Formula & System & Functional & Remark & Result \\
\hline
amorphous 2:1:3 indium-gallium-zinc oxide & In atom (bonded to 6 O; 2.80 Å from the defect) at interstitial H (charge -1; as a hydroxyl; nearest metals In at 2.5 Å, Zn at 2.7 Å, In at 2.8 Å, In at 2.8 Å and In at 3.1 Å) & HSE06 on r2SCAN geometries & such values missed their lab check, which had only other elements; a learned potential made the glass; it may ionize in a larger cell; metals trap two of the electrons, and in HSE06 such forms are almost never as stable as charge +1; includes a lasting rearrangement of the glass & quadrupole coupling constant C_Q of ¹¹⁵In 228 MHz \\
Ti solute at the Σ13(510)[001] symmetric tilt grain boundary of fcc Cu & 1.02 solute atoms per nm² & RPBE & the same calculation in r2SCAN missed its lab check & segregation energy at the most stable site, relative to the most stable site in bulk Cu (negative = bound) -0.65 eV \\
H-transfer step from adsorbed NH$_{3}$ to the Mo(110) surface, NH$_{3}$* → NH$_{2}$* + H* & - & RPBE//rev-vdW-DF2 & - & forward barrier E$_{a}$,fwd, referenced to the adsorbed reactant 0.92 eV; E$_{a}$,app (from the gas-phase reactant) 0.26 eV \\
InGaZnO$_{4}$ in the amorphous state & O atom (bonded to 3 In; 3.02 Å from the defect) at an O vacancy holding two H (charge 0; as two H on metals; the missing O was bonded to 1 In, 1 Ga and 1 Zn; nearest metals Ga at 1.9 Å, Zn at 2.3 Å, In at 2.5 Å, Ga at 2.8 Å and Ga at 3.1 Å) & LAK on r2SCAN geometries & such values missed their lab check; a learned potential made the glass; includes a lasting rearrangement of the glass & ¹⁷O QCC (C_Q) 4.31 MHz \\
Si(100)-(2×1):H with one H per dimer atom & reaction Mo(CO)6 → Mo(CO)5* + CO, 1.18 nm² cell & r2SCAN+rVV10 & - & d$_{TS}$(Mo–C) of the bond cleaved in the reaction 3.03 Å; lower limit of the transition-state imaginary frequency 97 cm^-1; zero-point energy correction to the transition-state energy relative to the separated reactants -0.04 eV \\
m-HfO$_{2}$ & oxygen vacancies, fourfold O site, neutral, 1e20 defects/cm³, averaged over directions & PBEsol (partly with r2SCAN force constants) + T-matrix and Boltzmann transport & the same calculation in r2SCAN missed its lab check; the host's anharmonic force constants fit less well than usual; a lower structure may have been missed; this charge state may not be the stable one & relative decrease in lattice thermal conductivity κ$_{L}$ at room temperature 5.8 %; defect contribution to the thermal resistivity at room temperature 4.7 m K/kW \\
clean (100) surface of TiN & bis(ethylcyclopentadienyl)ruthenium adsorbed on a full inhibitor layer of hexafluoroacetylacetone (enol) (bound by Hhfac → C5HO2F6* + ½ H2; 2.8 per nm²), less one molecule per cell,, 1.78 nm² cell, gas at 10 Pa & transition-state theory on r2SCAN+rVV10 & not checked against measurements; its electronic state is in doubt; with estimated vibrations & common logarithm of the fraction of sites occupied by the intact molecule at equilibrium at 250 °C, disregarding reactions -8.7 \\
α-cristobalite SiO2(101) with 4.9 single silanols per nm² & band of the bend of OH bonded to Si (2 modes per cell) at the reacting site before the step O-HfCl3* + H2O → O-HfCl2(OH)* + HCl (earlier: HfCl4 binds at O-H and loses Cl as HCl), 1.6 nm² cell & r2SCAN+rVV10 & not checked against measurements; less sure, as it couples to atoms that were held & surface-normal component of the infrared intensity per cell 78 km/mol \\